First-principles data

Compound & Space group & Case & Method & Result \\
\hline
CuIn2AsTe2 & Imm2 & (011) surface plane & r2SCAN+rVV10 & surface energy 0.59 J/m2 \\
SnGe2As3 & C2/m & - & r2SCAN with spin-orbit coupling & signed inversion gap at the r2SCAN level (positive if normal, negative if inverted) 0.28 eV \\